rubidium tantalate (Pm-3m) / r2SCAN meta-GGA / total magnetic moment per atom: 0.00 Bohr magnetons per atom
olivine-type cadmium orthogermanate (Pnma) / HSE06 hybrid DFT / electron Fermi-surface complexity factor calculated with the HSE06 hybrid functional: 1 / HSE06 electron effective mass along the lightest direction: 0.27 m0 / maximum eigenvalue of the electron effective mass tensor at the HSE06 level: 0.30 m0 / minimum vertical separation between the two lowest conduction bands near the CBM (HSE06): 1.8 eV / assured electron complexity factor (HSE06): 1 / assured m*_DOS,e (HSE06): 0.28 m0
Cu2PSe4 (I-42m) / r2SCAN meta-GGA / B0: 41 GPa
K2ZrTe3 (P21/c) / HSE06 hybrid DFT / calculated Eg (direct): 0.73 eV
BaSr2Au8Sn3 (Pnnm) / r2SCAN meta-GGA / total magnetic moment per atom: 0.00 Bohr magnetons per atom
AgCuZnSnTe4 (I-4), neutral copper vacancy (VCu), Cu-rich / r2SCAN+rVV10 / formation energy: 0.24 eV
Hf3GaC (Cmcm) / r2SCAN meta-GGA / enthalpy of formation: -0.77 eV atom⁻¹
Zr4AgN2 (Cmcm), elements: metals / r2SCAN meta-GGA / minimum site-exchange energy of two unlike atoms: 3.75 eV
SnGe7 (P-43m) / r2SCAN+rVV10 / B0: 68 GPa
V8Cr(301) (I4/mmm) / r2SCAN meta-GGA / work function Φ: 4.81 eV
SrLa3MgAlO8 (Amm2) / HSE06 hybrid DFT / calculated Eg (direct): 4.26 eV / calculated band-gap energy (incl. SOC): 4.16 eV
B2 ScRu(110) / r2SCAN meta-GGA / r²SCAN adsorption energy of F: -2.463 eV
monoclinic lanthanum dititanate, copper-for-titanium substitution (CuTi) / the study of a defect (r2SCAN, against HSE06's band edges) / E_form (mid-gap Fermi level, growth conditions favoring the defect): 1.21 eV
Lu7Nb8CrC16 (P-1), no spin / r2SCAN meta-GGA / ρ: 9.41 g/cc / cohesive energy: 7.04 eV atom⁻¹ / N(EF): 0.342 per eV per atom
Sc4SbTe3 (R-3m) / r2SCAN+rVV10 / modulus of rigidity (G): 37 GPa / Young's modulus E: 94 GPa
MgZnSi2As4 (I-4) / r2SCAN+rVV10 / calculated Eg (direct): 1.42 eV
Rb2CdSiSe4 (I-42m) / HSE06 hybrid DFT / calculated Eg (direct): 3.43 eV / calculated band-gap energy (incl. SOC): 3.30 eV
PtGe15Te8Se8 (P1) / r2SCAN meta-GGA / B0: 26 GPa
Sr4As2S(100) (I-42d) / the study of adsorption in HSE06 (starting from r2SCAN's structures) (remark: at this coverage) / hybrid-DFT (HSE06) adsorption energy for *H: 0.61 eV
Bi3Se2S2 (C2/m) / r2SCAN+rVV10 / B0: 38 GPa
tau-Hf2Ni21B6 / r2SCAN meta-GGA (remark: the magnetic order is undecided) / maximum local magnetic moment: 0.15 μ_B / Js: 0.02 T / modulus of the electron spin polarization P(EF): 7 % / E(lowest non-FM order) − E(FM): 1 meV per magnetic atom
NaBi (P4/mmm) / r2SCAN+rVV10 / total magnetic moment per atom: 0.00 Bohr magnetons per atom
NbMnSi (P-62m) / r2SCAN meta-GGA / modulus of rigidity (G): 109 GPa / Young's modulus E: 267 GPa
Ba7Ca2Mn3V2O20 (R-3m) / r2SCAN+U / maximum local magnetic moment: 2.56 μ_B / Js: 0.00 T / E(lowest non-FM order) − E(FM): -18 meV per magnetic atom
TbBi3Se6 (P21/m) / r2SCAN+rVV10 (remark: 4f moments left out) / total magnetic moment per atom: 0.00 Bohr magnetons per atom
Be2GeSiN4 (I-4), antimony-for-germanium substitution (SbGe) / the study of a defect (r2SCAN, against HSE06's band edges, with one trapped carrier's self-interaction removed) / E_form (mid-gap Fermi level, growth conditions favoring the defect): 2.74 eV
molybdenum monoboride (I4_1/amd) / r2SCAN meta-GGA / ρ: 8.61 g/cc / E_compound − E_competing phases: -107 meV atom⁻¹ / cohesive energy: 6.44 eV atom⁻¹ / N(EF): 0.31 per eV per atom [experiment: density = 8.77 g/cm³ (α, tetragonal)]
Y2Rh3Ge (R-3m), (01-12) surface / r2SCAN meta-GGA / work function Φ: 3.66 eV
GeSiS3 (P2_1/c) / r2SCAN+rVV10 / hydrogenic donor binding energy: 91.6 meV / donor Bohr radius: 7.8 Å / total (electronic + ionic) dielectric constant ε0 for screening of a point charge: 10.3
Pb3TiO5 (P2_1), tin-for-titanium substitution (SnTi) / r2SCAN, against HSE06's band edges / donor ionization energy ΔED from the conduction band edge: 3.29 eV / acceptor energy level EA measured from the top of the valence band: 2.70 eV / distance of the deepest charge transition level from the closer band edge: 0.86 eV / defect PL peak position: 1.53 eV / classical capture barrier height in the configuration coordinate diagram: 0.63 eV
Ni2Si3(10-13) (P6_3/mmc), no spin / r2SCAN meta-GGA / work function Φ: 4.51 eV
Rb2Pb2Te3 (C2/c), neutral tellurium vacancy (VTe) / r2SCAN+rVV10 / vacancy-induced change in total magnetic moment: 0.00 μ_B